Calculated properties

With rev-vdW-DF2, we obtain for the reaction AlH3(N(CH3)3)* → AlH2(N(CH3)3)* + H* on Al-terminated Al3Ti(110) precovered with 7.1 Br per nm² (cell cross-section 1.4 nm^2) (remark: this method missed its lab check on clean surfaces' barriers; the surface itself rearranges; an adsorbed state may be short-lived; the layer has a lower arrangement that the search missed; the layer rearranges into a higher form than its reference, and a lower one may exist; the search may have missed a lower arrangement of the layer; may include a further rebuilding of the surface) a forward barrier Ea,fwd, referenced to the adsorbed reactant of 0.58 eV.
Calculations on adsorbed Ru(acac)2(CO)2 → adsorbed Ru(acac)(CO)2 + adsorbed acac on Ru(0001) pre-covered by Al at 13.2 nm⁻² (1.59 nm² cell, acac: acetylacetonate) with rev-vdW-DF2 (remark: this method missed its lab check on clean surfaces' barriers; the surface itself rearranges; the search may have missed a lower arrangement of the layer) yield a forward barrier Ea,fwd, referenced to the adsorbed reactant of 0.92 eV and an energy of the activated complex relative to the reactant in the gas phase of -2.52 eV.